Computed values

The (012) surface of BaTi4O9 [Pmmn] was studied in r2SCAN meta-GGA, where its surface energy per unit area equals 0.8 J/m2.

LaLuSi2B2O10 [Pc, no. 7] was studied in HSE06 hybrid DFT, where its calculated energy band gap equals 7.2 eV.

Within r2SCAN meta-GGA, a (1 5 1)-oriented YCo4B2C surface [Cmmm, no. 65] is found to have a surface energy per unit area of 2.1 J/m2.

Pt8Cu4Pb [I4/mmm, no. 139] was studied in r2SCAN meta-GGA, where its calculated density equals 16.97 g cm⁻³, its cohesive energy per atom equals 4.94 eV atom⁻¹ and its DOS at E_F equals 1.036 per eV per atom.

Within r2SCAN meta-GGA, a (0 1 0)-oriented Mg9Be surface [Pmmn, no. 59] is found to have a work function Φ of 3.8 eV.

CsNd2CuSe4 [P2/m, no. 10] was studied in HSE06 hybrid DFT (remark: 4f levels left out), where its calculated minimum vertical gap between the valence and conduction bands equals 2.20 eV and its calculated band gap including spin-orbit coupling equals 2.03 eV.

Within DD-r2SCANH with spin-orbit coupling, Cu3Cd2Zn2Al3Te8Se2 [C2, no. 5] is found to have a calculated energy band gap of 1.8 eV.

CaPb2O2Br2 [Pnma, no. 62] was studied in HSE06 hybrid DFT, where its calculated minimum vertical gap between the valence and conduction bands equals 3.47 eV.

Within r2SCAN meta-GGA, CoNiBeB [F-43m] is found to have a calculated density of 7.12 g cm⁻³, an energy above the convex hull of competing phases of 131 meV/atom, a cohesive energy per atom of 5.09 eV atom⁻¹ and a DOS at E_F of 0.25 per eV per atom.

Within r2SCAN meta-GGA, a (1 3 0)-oriented Pt2CuB surface [Cmcm, no. 63] (remark: on (130), O next to B, H to Pt) is found to have a r2SCAN activation energy for dissociation of adsorbed H2O of 0.30 eV and an E_TS for H2O dissociation in r2SCAN of -0.21 eV.

CsTlTe2 [C2/c, no. 15] was studied in r2SCAN+rVV10, where its bulk elastic modulus equals 15 GPa.

Within r2SCAN meta-GGA, a (1 0 1)-oriented NaAg2Mg2Ga3S8 surface [P-4, no. 81] is found to have a surface energy per unit area of 0.6 J/m2.